Simulation summary

Formula & Symmetry & Functional & Result \\
\hline
La$_5$Sn$_3$Cl & P6$_3$/mcm, No. 193 & r2SCAN & Bader volume averaged over La sites 25.9 Å³; Bader volume averaged over Sn sites 42.5 Å³; Bader volume averaged over Cl sites 24.5 Å³ \\
Ni$_3$Al$_5$ & C2/c, No. 15 & r2SCAN & Bader volume averaged over Ni sites 21.7 Å³; Bader volume averaged over Al sites 7.7 Å³ \\
Sr$_2$NbO$_4$ & I4/mmm, No. 139 & r2SCAN & Bader volume averaged over Sr sites 17.0 Å³; Bader volume averaged over Nb sites 9.7 Å³; Bader volume averaged over O sites 14.6 Å³ \\
Ti2ZnSb3 & P-4m2 & r2SCAN & Bader volume averaged over Ti sites 11.7 Å³; Bader volume averaged over Zn sites 15.8 Å³; Bader volume averaged over Sb sites 27.4 Å³ \\
GeF$_4$ & I$\bar{4}$3m, No. 217 & r²SCAN+rVV10 & Bader volume averaged over Ge sites 6.8 Å³; Bader volume averaged over F sites 16.3 Å³ \\
CuAl$_5$Te$_8$ & F$\bar{4}$3m, No. 216 & r²SCAN+rVV10 & Bader volume averaged over Cu sites 17.3 Å³; Bader volume averaged over Al sites 7.8 Å³; Bader volume averaged over Te sites 40.0 Å³ \\
Ba$_3$Ac$_2$UAs$_6$ & C2/m, No. 12 & r²SCAN+rVV10 & Bader volume averaged over Ba sites 29.2 Å³; Bader volume averaged over Ac sites 27.1 Å³; Bader volume averaged over U sites 21.1 Å³; Bader volume averaged over As sites 38.2 Å³ \\
BaMg$_3$In$_3$ & Pmmn, No. 59 & r2SCAN & Bader volume averaged over Ba sites 30.1 Å³; Bader volume averaged over Mg sites 9.3 Å³; Bader volume averaged over In sites 44.5 Å³ \\